First-principles data

crystal  system  theory  remark  result
amorphous oxide with a metal composition of In:Ga:Zn = 5:1:6  O atom (bonded to 4 Zn at 1.95 to 2.10 Å), pristine, quenched model 3  HSE06 on r²SCAN geometries  such values missed their lab check; a learned potential made the glass  oxygen-17 quadrupolar coupling C_Q 1.39 MHz
a 5-atom Ag cluster on Ru(0001), with a quarter layer of O in hcp hollows (2×2)  unreacted with the surface  GGA-PBEsol  the same calculation in r2SCAN+rVV10 missed its lab check; a larger cell may hold a lower, longer shape  energy of the heaped or upright form less the flat-lying form 0.35 eV
Si(111) terminated with one Cl per outermost Si atom  etch step (*Si)2SiCl2 + F(g) → (*Si)SiCl2F + *Si• (F• breaking the Si-Si back bond; once the site has reacted with 1 Cl2), in-plane supercell area: 1.15 nm2  r²SCAN+rVV10  not checked against measurements; an adsorbed atom starts beneath the surface; includes the strain of a crowded layer; other bonds change too  reaction energy ΔEr from the isolated reactants to the product -4.91 eV
orthorhombic Hf0.5Zr0.5O2(100) film on an amorphous SiO2 substrate  O atom (bonded to 1 Si at 1.67 Å, 1 Zr at 2.03 Å and 1 Hf at 2.32 Å; 2.0 Å from the defect's centre; 0.1 Å into the amorphous SiO2 from the interface) at an O vacancy (charge 0; 0.3 Å into the orthorhombic Hf0.5Zr0.5O2 from the interface) in a stack  HSE06 ΔSCF  atoms' shifts narrowly missed their lab check; one small model of the interface; the alloy is an ordered stand-in  O 1s CLS vs. the same atom with the defect absent -0.34 eV
a-In-Zn-O (cation ratio In:Zn = 1:3)  In atom (bonded to 6 O; to 5 O without the defect; 2.68 Å from the defect) at interstitial H (charge -1; as a hydroxyl; nearest metals Zn at 2.3 Å, Zn at 2.4 Å, In at 2.7 Å, Zn at 2.7 Å and Zn at 2.8 Å)  LAK on r²SCAN geometries  such values missed their lab check, which had only other elements; a learned potential made the glass; it may ionize in a larger cell; metals trap two of the electrons, and in HSE06 such forms are almost never as stable as charge +1  ¹¹⁵In NMR quadrupolar coupling parameter C_Q -102 MHz
gaseous TiEt⁺  triplet, rearranged, cation of: ethyltitanium  ωB97M-V//ωB97X-D3(BJ)  the singlet is spin-contaminated, so the true gap is probably about twice this  singlet energy relative to the triplet (without ZPE) 0.43 eV
bare Ir(111)  B atom (in BCl2; bonded to 2 Cl, and to Ir of the surface) of reacted BCl3 (split into BCl2 (on Ir) and Cl (on Ir)), coverage 0.98 per nm²  r²SCAN ΔSCF on r²SCAN+rVV10 geometries  not checked against measurements; other products may be lower  B 1s binding energy shift relative to B bonded to 3 Cl in gas-phase BCl3, with the work function of the adsorbate-free surface added -3.94 eV; initial-state contribution to ΔCEBE(B 1s) w.r.t. B bonded to 3 Cl in an isolated BCl3 molecule, with the work function φ of the adsorbate-free slab added -0.64 eV; B 1s binding-energy shift due to final-state effects, relative to boron bonded to 3 chlorine atoms in gaseous BCl3, after adding the work function of the surface without adsorbates -3.30 eV
breakdown of surface-bound Al(CH3)3 to adsorbed Al(CH3)2 and CH3 fragments on Al-terminated θ-CuAl2(001) already covered by 2.2 × 10¹⁴ acac ligands/cm²  1.83 nm² cell, acac: acetylacetonate  RPBE//rev-vdW-DF2  the layer has a lower arrangement that the search missed; the layer rearranges into a higher form than its reference, and a lower one may exist; the barrier may be too low, as DFT didn't follow the whole path; getting through the layer probably has a higher barrier  transition-state energy referenced to the vapor-phase reactant 1.84 eV
amorphous Ga2O3  Ga atom (with a share of the trapped electrons; neighbours O at 1.87 and 1.94 Å; nearest metal Ga at 2.49 Å; 3.2 Å from the defect) at interstitial H (charge -1; as a hydroxyl; nearest metals Ga at 2.4 Å, Ga at 2.4 Å, Ga at 2.8 Å, Ga at 3.2 Å and Ga at 3.4 Å)  r²SCAN  not checked against measurements; a learned potential made the glass; metals trap two of the electrons, and in HSE06 such forms are almost never as stable as charge +1; includes a lasting rearrangement of the glass; without the cell's charged background, about 0.2 eV higher per unit of positive charge; with the core hole its sign may differ  initial-state chemical shift of the Ga 1s binding energy from its mean in the defect-free film 0.44 eV; ΔEB(Ga 1s, initial state) with respect to the same site in the defect-free cell -0.21 eV
pseudomorphic V on Ni(100)  -  r²SCAN+rVV10  this method missed its lab check on wetting; the program warned about an electronic state  incremental formation energy per atom of layer 3 vs. unstrained bulk metal 0.15 eV; overlayer-to-subsurface energy difference per atom, E_sub − E_surf, for the first ML capped by one substrate layer -0.52 eV
helium–technetium neutral-atom pair in isolation  vs. Ecm, classical scattering on the repulsive part of V(r), lowest state found  scalar-relativistic Hartree-Fock  not checked against measurements  transport cross section at 100 eV 1.59 Å²; transport cross section at 300 eV 0.808 Å²; transport cross section at 1000 eV 0.329 Å²; transport cross section at 3000 eV 0.115 Å²
gas-phase dissociation GaCl2(NEt2)⁺ → GaCl(NEt2)⁺ + Cl  -  ωB97M-V//ωB97X-D3(BJ)  not checked against measurements  energy change on dissociation at 0 K 2.95 eV
reconstructed hydroxylated hexagonal La2O3(0001) (OH-terminated) with 5.0 OH/nm² replaced by F  removal of one surface atom as LaF3(g), in-plane supercell area: 1.20 nm2  HSE06//r²SCAN+rVV10  not checked against measurements; an upper bound  E_removal (easiest site found, any ligands from the surface) 5.40 eV
regular O site near the interface between amorphous InGaZnO4 and amorphous Al2O3 on top of it  6.6 Å into the amorphous InGaZnO4 from interface 2, total charge +1, reaction: O-H → H on another O, sought towards the channel's middle  r²SCAN + transition-state theory with a kT/h prefactor  one path at one site in one model; may include a change elsewhere in the stack; not checked against measurements  order of magnitude, log10(k/s⁻¹), of the forward rate with zero-point vibrational energy correction at 125 °C -1.0; order of magnitude, log10(k/s⁻¹), of the forward rate with zero-point vibrational energy correction at 400 °C 4.9
gas-phase reaction Sr(thd)2 → Sr(thd) + thd  thd: 2,2,6,6-tetramethyl-3,5-heptanedionato  r²SCAN-D4//PBE0-D3(BJ)  not checked against measurements  BDE at 298 K 484.0 kJ mol⁻¹
gaseous RhClBr2⁻  quartet, anion of: dibromochlororhodium  ωB97X-D3(BJ)  a ground state's spin is unsure  stockholder (Hirshfeld) charge on Rh 0.32 e; stockholder (Hirshfeld) charge on Cl -0.44 e; Hirshfeld partial charge on each bromine atom -0.44 e; Hirshfeld spin population ρ_spin(Rh) 2.38; Hirshfeld spin population ρ_spin(Cl) 0.20; Hirshfeld Nα − Nβ for each Br atom 0.21